Formula & Space group & System & Method & Remark & me* [m0] \\
\hline
scandium gallium nitride (Sc2GaN3) & P-3m1, #164 & - & PBEsol & - & 0.38 \\
tin selenide (SnSe) & - & sheet, isotropic in-plane strain of +2% & r2SCAN & doubtful: it relaxed to a cell whose proportions differ from the given one's by over 8% & 0.19 \\
yttrium aluminum nitride (YAl3N4) & C2/m, #12 & - & PBEsol & - & 0.46 \\
GeSb2S4 & R3m & - & r2SCAN+rVV10 & doubtful: the gap is so narrow that the bands may be inverted & 0.28 \\
Al8Se7S & Cm & - & PBE+D3(BJ) & doubtful & 0.69 \\
Al2SeS & P3m1 & - & PBE+D3(BJ) & - & 0.53 \\
CsSnI2Br perovskite & P4/mmm, #123 & - & r2SCAN+D3(BJ) & - & 0.07 \\
In4Ga4S3Se5 & P3m1, #156 & under +6.75% shear between [1-100] and [0001] & PBE+D3(BJ) & doubtful: the cell's symmetry or starting geometry may have kept it from a lower structure & 0.12 \\
indium gallium telluride (InGa5Te6) & - & sheet, isotropic in-plane strain of +1.2% & r2SCAN & - & 0.30 \\
YLuAl2O6 & P-3m1 & +3.6% uniaxial strain along [0001] & r2SCAN & - & 0.39 \\
potassium copper silver iodide (KCuAgI3) & Pmm2, #25 & - & SCAN & - & 0.23 \\
strontium tin bromide (SrSnBr4) & P4/nmm, #129 & - & rVV10 & - & 0.52 \\
In3TeSeS & Cm, #8 & at 1.5 gigapascals & r2SCAN+D3(BJ) & - & 0.15 \\
indium gallium oxide (InGa3O6) & R3, #146 & under biaxial strain of -1.2% in the (0001) plane & PBEsol & - & 0.21 \\
Ge2ZrTiO6 & P4mm & - & PBE & - & 0.44 \\
calcium tin chloride (CaSnCl4) & P4/nmm, #129 & at 1 gigapascals & LDA & - & 0.56 \\
La2YScO6 & Amm2 & - & PBEsol & - & 0.96 \\
indium scandium nitride (InScN2) & P3m1, #156 & - & PBEsol & - & 0.20 \\
AgLiTa2O6 & Cmmm & - & LDA & - & 0.41 \\
CdZnSe2 & P3m1 & +1.5% uniaxial strain along [0001] & PBEsol+D3(BJ)+SOC & - & 0.06 \\
KLaHfPbO6 & F-43m, #216 & - & PBEsol & - & 0.43 \\
strontium lead zirconium oxide (SrPbZr2O6) & Amm2, #38 & - & BLYP & - & 0.72 \\
cadmium magnesium zinc oxide (Cd3MgZn2O6) & P31m, #157 & - & LDA & doubtful: the gap is so narrow that the bands may be inverted & 0.09 \\
barium lead zirconium oxide (BaPbZr2O6) & Pmm2, #25 & +0.5% [001] uniaxial strain & PBEsol & - & 0.61 \\
sodium lithium gallium selenide (NaLiGa2Se4) & C222_1, #20 & +1.5% [010] uniaxial strain & PBE & - & 0.26 \\
Al4P2AsSb & Pmm2, #25 & at 1.5 gigapascals & GLLB-SC & - & 0.29 \\
PbBi2HfO6 & R3 & - & LDA & doubtful & 0.81 \\
gallium aluminum phosphide (Ga2AlP3) & I-4m2, #119 & - & rSCAN & doubtful & 0.37 \\
VCoSi & F-43m & - & PBE & - & 0.34 \\
SrCaO2 & R-3m & +2.4% uniaxial strain along [0001], other dimensions held & PBE & - & 0.56 \\
In2GeSiO7 & Cm, #8 & - & PBE & - & 0.29 \\
lead aluminum zirconium oxide (PbAl2ZrO6) & R32, #155 & with the lattice vectors of BaAl2ZrO6 & PBEsol & - & 1.37 \\